Computed values

Within ωB97M-V//ωB97X-D3(BJ), the gas-phase dissociative electron attachment e⁻ + CoCl2(PMe3) → CoCl2⁻ + PMe3 (remark: not checked against measurements) is found to have a thermodynamic threshold (T = 0 K) of -1.24 eV.
the ionizing collision of an electron with a free PCl<sub>2</sub>Br molecule producing PCl<sub>2</sub> + Br⁺ + 2e was studied in r²SCAN-D4//ωB97X-D3(BJ) (remark: not checked against measurements), where its thermodynamic threshold (T = 0 K) equals 14.43 eV.
Within B2GP-PLYP-D3(BJ)//ωB97X-D3(BJ), the gas-phase dissociative ionization e⁻ + SiClBrI2 → SiBrI2 + Cl⁺ + 2 e⁻ (remark: not checked against measurements) is found to have a thermodynamic threshold (T = 0 K) of 17.16 eV.
Within ωB97M-V//ωB97X-D3(BJ), the gas-phase dissociative electron attachment e⁻ + BCl(OMe) → BCl⁻ + OCH3 (remark: not checked against measurements) is found to have a thermodynamic threshold (T = 0 K) of 4.12 eV.
the gas-phase dissociative electron attachment e⁻ + Al(EtCp)Me → AlMe + EtCp⁻ was studied in B2GP-PLYP-D3(BJ)//ωB97X-D3(BJ) (remark: not checked against measurements), where its thermodynamic threshold (T = 0 K) equals 0.25 eV.
Within PBE0-D3(BJ)//ωB97X-D3(BJ), the gas-phase electron–GaCl<sub>3</sub>(CO) collision process yielding the GaCl<sub>2</sub>(CO)⁺ fragment ion, a neutral Cl atom and 2 free electrons (remark: not checked against measurements) is found to have a thermodynamic threshold (T = 0 K) of 11.70 eV.
Within B2GP-PLYP-D3(BJ)//ωB97X-D3(BJ), the gas-phase dissociative ionization e⁻ + SiMe2(NHMe) → SiMe(NHMe) + CH3⁺ + 2 e⁻ (remark: not checked against measurements) is found to have a thermodynamic threshold (T = 0 K) of 11.76 eV.
Within PBE0-D3(BJ)//ωB97X-D3(BJ), the dipolar dissociation (DD) channel e⁻ + AlH<sub>2</sub>Cl → H⁻ + [AlHCl]⁺ + e⁻ (gas phase) (remark: not checked against measurements) is found to have a thermodynamic threshold (T = 0 K) of 10.30 eV.
Within CCSD(T)//ωB97X-D3(BJ), the dipolar dissociation (DD) channel e⁻ + ZrF<sub>2</sub>Cl<sub>2</sub> → F⁻ + [ZrFCl<sub>2</sub>]⁺ + e⁻ (gas phase) (remark: not checked against measurements) is found to have a thermodynamic threshold (T = 0 K) of 11.18 eV.
the reaction ScCl<sub>3</sub>(PH<sub>3</sub>)(g) + e⁻ → ScCl<sub>2</sub>(PH<sub>3</sub>)(g) + Cl⁻(g) was studied in r²SCAN-D4//ωB97X-D3(BJ) (remark: not checked against measurements), where its thermodynamic threshold (T = 0 K) equals 1.71 eV.
Within ωB97M-V//ωB97X-D3(BJ), the gas-phase ion-pair formation e⁻ + SiMe3(dmp) → SiMe2(dmp)⁺ + CH3⁻ + e⁻ (dmp: 3-dimethylaminopropyl) (remark: not checked against measurements) is found to have a thermodynamic threshold (T = 0 K) of 7.43 eV.
the PH<sub>3</sub>⁺ + NbCl<sub>5</sub> + 2e⁻ fragmentation channel of gas-phase NbCl<sub>5</sub>(PH<sub>3</sub>) under electron impact was studied in PBE0-D3(BJ)//ωB97X-D3(BJ) (remark: not checked against measurements), where its thermodynamic threshold (T = 0 K) equals 10.35 eV.
the gas-phase dissociative electron attachment e⁻ + RhCp(NCMe) → RhCp⁻ + MeCN (NCMe: acetonitrile) was studied in PBE0-D3(BJ)//ωB97X-D3(BJ) (remark: not checked against measurements), where its thermodynamic threshold (T = 0 K) equals 0.53 eV.
the gas-phase ion-pair formation e⁻ + Cu(OH)(Me-amd) → Cu(Me-amd)⁺ + OH⁻ + e⁻ (Me-amd: N,N'-dimethylacetamidinato) was studied in B2GP-PLYP-D3(BJ)//ωB97X-D3(BJ) (remark: not checked against measurements), where its thermodynamic threshold (T = 0 K) equals 7.81 eV.
Within r²SCAN-D4//ωB97X-D3(BJ), the gas-phase dissociative electron attachment e⁻ + CuCp(NCMe) → Cu(NCMe)⁻ (as loosely held pieces) + Cp (NCMe: acetonitrile) (remark: not checked against measurements) is found to have a thermodynamic threshold (T = 0 K) of 2.41 eV.
Within ωB97M-V//ωB97X-D3(BJ), fragmentation of a free LuH molecule into Lu⁺ + H⁻ by inelastic electron scattering (remark: not checked against measurements) is found to have a thermodynamic threshold (T = 0 K) of 7.65 eV.